Calculated properties

restructured clean m-HfO₂(001) after substituting 2 Br for each of 0.9 O atoms per nm², surface unit cell of 1.05 nm² by r2SCAN+rVV10 -> highest occupied level of the slab's upper half (relative to vacuum) -7.75 eV, lowest unoccupied level of the slab's upper half (relative to vacuum) -3.44 eV
reorganized amorphous Si₃N₄ surface with NH₂ and NH terminations after displacement of 3.4 NH₂ nm⁻² by Cl, surface unit cell of 1.16 nm² by HSE06//r2SCAN+rVV10 (remark: a rebuilt layer, which a real surface needn't reach; one patch of a glass that a learned potential made) -> highest occupied level of the slab's upper half (relative to vacuum) -6.99 eV, lowest unoccupied level of the slab's upper half (relative to vacuum) -1.67 eV
hydroxylated anatase TiO₂(001) with 4.7 μ1-OH per nm², surface unit cell of 1.28 nm² by HSE06//r2SCAN+rVV10 -> highest occupied level of the slab's upper half (relative to vacuum) -8.77 eV, lowest unoccupied level of the slab's upper half (relative to vacuum) -4.80 eV
initially clean InP(110) with 2.0 adsorbed HCl molecules per nm², surface unit cell of 1.47 nm² by r2SCAN+rVV10 (remark: this method missed its lab check on level shifts) -> highest occupied level of the slab's upper half (relative to vacuum) -6.17 eV, lowest unoccupied level of the slab's upper half (relative to vacuum) -4.67 eV
rearranged form of fluorinated β-Ga2O3(010), with terminal F and bridging F, after replacing 4.4 O per nm² by 2 F each, surface unit cell of 1.37 nm² by HSE06//r2SCAN+rVV10 (remark: a rebuilt layer, which a real surface needn't reach) -> highest occupied level of the slab's upper half (relative to vacuum) -10.47 eV, lowest unoccupied level of the slab's upper half (relative to vacuum) -5.18 eV
restructured a-SiO₂ with F after adsorption of 2.8 HF molecules per nm², surface unit cell of 1.45 nm² by r2SCAN+rVV10 (remark: a rebuilt layer, which a real surface needn't reach; one patch of a glass that a learned potential made) -> highest occupied level of the slab's upper half (relative to vacuum) -8.39 eV, lowest unoccupied level of the slab's upper half (relative to vacuum) -1.96 eV
Al₂O₃ (amorphous, initially bare) after HCl adsorption to a surface coverage of 7.2 per square nanometer, surface unit cell of 1.11 nm² by r2SCAN+rVV10 (remark: a rebuilt layer, which a real surface needn't reach; one patch of a glass that a learned potential made) -> highest occupied level of the slab's upper half (relative to vacuum) -8.56 eV, lowest unoccupied level of the slab's upper half (relative to vacuum) -3.78 eV
silicon (111), monolayer hydrogen-terminated (one H per top Si atom), after 7.8 H per nm² are replaced by fluorine, surface unit cell of 1.15 nm² by r2SCAN+rVV10 (remark: this method missed its lab check on level shifts) -> highest occupied level of the slab's upper half (relative to vacuum) -6.68 eV, lowest unoccupied level of the slab's upper half (relative to vacuum) -5.52 eV
initially clean AlN(101̄0) with 6.5 adsorbed HBr molecules per nm², surface unit cell of 0.93 nm² by r2SCAN+rVV10 -> highest occupied level of the slab's upper half (relative to vacuum) -6.21 eV, lowest unoccupied level of the slab's upper half (relative to vacuum) -2.85 eV
initially bare C-type (bixbyite) In₂O₃(111) after 2-for-1 substitution of Br for O at 3.4 O sites per square nanometer, surface unit cell of 1.78 nm² by r2SCAN+rVV10 (remark: a rebuilt layer, which a real surface needn't reach) -> highest occupied level of the slab's upper half (relative to vacuum) -7.54 eV, lowest unoccupied level of the slab's upper half (relative to vacuum) -4.73 eV
4H-SiC(0001), with one H on each top Si atom, after replacing 9.2 H per nm² by F, surface unit cell of 0.98 nm² by r2SCAN+rVV10 (remark: a rebuilt layer, which a real surface needn't reach; on the hexagonally stacked one of this polytype's two terraces; this method missed its lab check on level shifts) -> highest occupied level of the slab's upper half (relative to vacuum) -8.10 eV, lowest unoccupied level of the slab's upper half (relative to vacuum) -5.30 eV
InGaZnO₄ (amorphous, initially bare) after HCl adsorption to a surface coverage of 1.7 per square nanometer, surface unit cell of 1.16 nm² by r2SCAN+rVV10 (remark: a rebuilt layer, which a real surface needn't reach; one patch of a glass that a learned potential made) -> highest occupied level of the slab's upper half (relative to vacuum) -7.23 eV, lowest unoccupied level of the slab's upper half (relative to vacuum) -5.47 eV